DFT results

tetragonal Ti<sub>3</sub>TaPd<sub>2</sub> (P4/mmm, No. 123); r2SCAN (remark: metallic, and in good metals electrons carry most of the heat); Pugh's ductility index (B/G) 3.97; longitudinal acoustic velocity 4.84 km/s; v<sub>t</sub> 2.10 km/s; mean sound speed 2.37 km/s; θ<sub>D</sub> 279 K; minimum phonon thermal conductivity 0.78 W m⁻¹ K⁻¹
Na2(SH)I (P21/m); r2SCAN; Pugh's ductility index (B/G) 1.98; longitudinal acoustic velocity 3.40 km/s; v<sub>t</sub> 1.87 km/s; mean sound speed 2.08 km/s; θ<sub>D</sub> 216 K; minimum phonon thermal conductivity 0.48 W m⁻¹ K⁻¹
La2IrAgAl (P21/m, #11); r2SCAN (remark: metallic, and in good metals electrons carry most of the heat); Pugh's ductility index (B/G) 4.15; longitudinal acoustic velocity 3.11 km/s; v<sub>t</sub> 1.33 km/s; mean sound speed 1.50 km/s; θ<sub>D</sub> 153 K; minimum phonon thermal conductivity 0.38 W m⁻¹ K⁻¹
orthorhombic NaCu<sub>2</sub>O<sub>2</sub> (Pnma, No. 62); r2SCAN; Pugh's ductility index (B/G) 2.03; longitudinal acoustic velocity 4.88 km/s; v<sub>t</sub> 2.66 km/s; mean sound speed 2.97 km/s; θ<sub>D</sub> 388 K; minimum phonon thermal conductivity 1.1 W m⁻¹ K⁻¹
orthorhombic PrSiP<sub>3</sub> (Pna2<sub>1</sub>, No. 33); r2SCAN; Pugh's ductility index (B/G) 1.53; longitudinal acoustic velocity 5.58 km/s; v<sub>t</sub> 3.30 km/s; mean sound speed 3.65 km/s; θ<sub>D</sub> 390 K; minimum phonon thermal conductivity 0.87 W m⁻¹ K⁻¹
ZrTaNbIr (F-43m); r2SCAN (remark: metallic, and in good metals electrons carry most of the heat); Pugh's ductility index (B/G) 2.65; longitudinal acoustic velocity 4.84 km/s; v<sub>t</sub> 2.42 km/s; mean sound speed 2.72 km/s; θ<sub>D</sub> 312 K; minimum phonon thermal conductivity 0.80 W m⁻¹ K⁻¹
tetragonal Ca<sub>2</sub>Ni<sub>3</sub>GaGe<sub>4</sub> (P-4m2, No. 115); r2SCAN (remark: metallic, and in good metals electrons carry most of the heat); Pugh's ductility index (B/G) 2.47; longitudinal acoustic velocity 4.99 km/s; v<sub>t</sub> 2.56 km/s; mean sound speed 2.86 km/s; θ<sub>D</sub> 333 K; minimum phonon thermal conductivity 0.86 W m⁻¹ K⁻¹
tetragonal IrAgIn<sub>4</sub> (I4/mcm, No. 140); r2SCAN (remark: metallic, and in good metals electrons carry most of the heat); Pugh's ductility index (B/G) 4.02; longitudinal acoustic velocity 3.42 km/s; v<sub>t</sub> 1.48 km/s; mean sound speed 1.67 km/s; θ<sub>D</sub> 180 K; minimum phonon thermal conductivity 0.46 W m⁻¹ K⁻¹
tetragonal Pd<sub>6</sub>PtBi (P4/mmm, No. 123); r2SCAN (remark: metallic, and in good metals electrons carry most of the heat); Pugh's ductility index (B/G) 4.80; longitudinal acoustic velocity 4.03 km/s; v<sub>t</sub> 1.63 km/s; mean sound speed 1.84 km/s; θ<sub>D</sub> 218 K; minimum phonon thermal conductivity 0.64 W m⁻¹ K⁻¹
trigonal GaIr<sub>2</sub>O<sub>6</sub> (P321, No. 150); r2SCAN (remark: metallic, and in good metals electrons carry most of the heat); Pugh's ductility index (B/G) 2.24; longitudinal acoustic velocity 6.39 km/s; v<sub>t</sub> 3.38 km/s; mean sound speed 3.78 km/s; θ<sub>D</sub> 519 K; minimum phonon thermal conductivity 1.6 W m⁻¹ K⁻¹
triclinic C<sub>11</sub>H<sub>17</sub>NO<sub>9</sub>Zn (P1, No. 1); r2SCAN+rVV10; Pugh's ductility index (B/G) 3.08; longitudinal acoustic velocity 4.14 km/s; v<sub>t</sub> 1.97 km/s; mean sound speed 2.22 km/s; θ<sub>D</sub> 316 K; minimum phonon thermal conductivity 1.0 W m⁻¹ K⁻¹
Sb4O5F2 (P21/c); r2SCAN+rVV10; Pugh's ductility index (B/G) 1.73; longitudinal acoustic velocity 2.87 km/s; v<sub>t</sub> 1.64 km/s; mean sound speed 1.82 km/s; θ<sub>D</sub> 209 K; minimum phonon thermal conductivity 0.51 W m⁻¹ K⁻¹
monoclinic Ca<sub>2</sub>MnO<sub>3</sub>(PO<sub>4</sub>) (Cm, No. 8); r2SCAN+U; Pugh's ductility index (B/G) 2.49; longitudinal acoustic velocity 6.09 km/s; v<sub>t</sub> 3.11 km/s; mean sound speed 3.49 km/s; θ<sub>D</sub> 435 K; minimum phonon thermal conductivity 1.2 W m⁻¹ K⁻¹
rhombohedral CaSn<sub>2</sub>As<sub>2</sub> (R-3m, No. 166); r2SCAN+rVV10 (remark: metallic, and in good metals electrons carry most of the heat); Pugh's ductility index (B/G) 1.40; longitudinal acoustic velocity 4.22 km/s; v<sub>t</sub> 2.55 km/s; mean sound speed 2.82 km/s; θ<sub>D</sub> 284 K; minimum phonon thermal conductivity 0.59 W m⁻¹ K⁻¹
tetragonal YMg<sub>3</sub>Rh<sub>4</sub> (P4/mmm, No. 123); r2SCAN (remark: metallic, and in good metals electrons carry most of the heat); Pugh's ductility index (B/G) 2.08; longitudinal acoustic velocity 5.21 km/s; v<sub>t</sub> 2.82 km/s; mean sound speed 3.14 km/s; θ<sub>D</sub> 371 K; minimum phonon thermal conductivity 0.95 W m⁻¹ K⁻¹
monoclinic C<sub>14</sub>H<sub>6</sub>CaCuN<sub>2</sub>O<sub>8</sub> (P2<sub>1</sub>/c, No. 14); r2SCAN+rVV10; Pugh's ductility index (B/G) 2.60; longitudinal acoustic velocity 4.36 km/s; v<sub>t</sub> 2.20 km/s; mean sound speed 2.46 km/s; θ<sub>D</sub> 335 K; minimum phonon thermal conductivity 1.0 W m⁻¹ K⁻¹